Simulation summary

Task: estimate the N12-SX result for Cs2PoBr6 (Fm-3m).
Answer: theoretical widest gap near the Fermi level 3.426 eV and theoretical gap between filled and empty levels 3.426 eV

Q: What does DFT (PBEsol) give for monoclinic potassium iron aluminum hydride (KFeAlH6) (C2)?
A: The mean electron mass is 1.40 m_e.

Q: What does r2SCAN meta-GGA give for an As dopant on a Sn site (next to 6 Au, 2 In and 2 Pd) in monoclinic Pd-Au-In-Sn compound PdAu4InSn2 (Pm) (1 out of 8)?
A: The density of states within about 0.4 eV of the Fermi level is 0.319 states/eV per atom.

Q: What does PET-OMat-S (machine-learned potential) give for a neutral Fe antisite on the P site (site 1 of 4) in monoclinic iron cobalt phosphide (Fe3CoP4) (Pm) (vs. pure elements, 32 atoms/cell)?
A: The defect formation energy is 2.33 eV.

Q: What does mTASK give for a Ni dopant on a Rh site in CsCl-type RhIn (6.25% Ni doping)?
A: The density of states within about 0.4 eV of the Fermi level is 0.471 states/eV per atom.

Task: estimate the DFT-LDA result for a neutral Sb vacancy in BaMg2Sb2 (I4/mmm) (45-atom cell) (remark: doubtful).
Answer: net spin moment of the cell 0.102 μB and largest spin moment on one atom 0.002 μB

Task: estimate the optB88-vdW result for an orthorhombic germanium(II) selenide(010) slab (Imm2) (15.8 Å thick layer) (remark: doubtful: it includes the strain energy of another functional's geometry).
Answer: surface energy 0.33 J/m2

Task: estimate the r2SCAN meta-GGA result for a neutral Se vacancy (site 5 of 5) in triclinic ordered CdS0.1Se0.5Te0.4 (P1) (simulation box of 40 atoms).
Answer: theoretical widest gap near the Fermi level 0.802 eV and theoretical gap between filled and empty levels 0.802 eV

Q: What does r2SCAN meta-GGA give for a Si dopant on a Sb site (next to 3 Al, 1 In and 2 Sb) in triclinic indium aluminum antimonide (In2AlSb3) (P1) (1 out of 18)?
A: The density of states within about 0.4 eV of the Fermi level is 0.361 states/eV per atom.

Task: estimate the mBEEF result for the (100) surface of Ta5Cr (C2/m) (9.7 Å film).
Answer: work function 3.88 eV

Q: What does DFT-LDA give for triclinic CuC4NH3I (P-1) (remark: doubtful: it includes the strain energy of another functional's geometry)?
A: The energy of formation is -0.11 eV/atom.

Task: estimate the r2SCAN meta-GGA result for a Zn dopant on an As site (site 1 of 3) in orthorhombic barium gold copper arsenide (Ba2AuCu3As4) (C222) (1 out of 12).
Answer: density of states within about 0.4 eV of the Fermi level 0.337 states/eV per atom

Task: estimate the HSE06 hybrid DFT result for tetragonal Fe-Co compound Fe7Co (I4/mmm).
Answer: net moment 2.68 μB/atom

Q: What does HSE06 hybrid DFT give for trigonal SrMgZnSb2O8 (P3)?
A: The density is 4.040 g/cm³, the mean distance to the nearest neighbour is 1.924 Å, the lattice constant a is 5.674 Å, the lattice constant c is 8.091 Å, the mean distance from Mg to its 4 nearest neighbours is 1.942 Å and the mean distance from Zn to its 4 nearest neighbours is 1.958 Å.

Q: What does HSE06+D3 give for monoclinic magnesium molybdenum fluoride (MgMoF6) (C2/m) (remark: doubtful: two programs disagree under rVV10)?
A: The lattice constant b is 8.417 Å.

Q: What does DFT (PBEsol) give for a neutral Ni antisite on the Pd site (next to 6 Ni and 6 Pd) in monoclinic Pd-Ni compound Pd3Ni2 (C2/c) (simulation box of 30 atoms)?
A: The density of states within about 0.4 eV of the Fermi level is 1.491 states/eV per atom, the spin polarisation near the Fermi level is -56.24 %, the net spin moment of the cell is 15.4 μB and the largest spin moment on one atom is 0.852 μB.